Computed values

* Cs3 I9 Y2 (space group P6₃/mmc): r2SCAN+rVV10 (remark: has imaginary modes) highest phonon frequency 204 cm-1, highest longitudinal phonon frequency at gamma 203 cm-1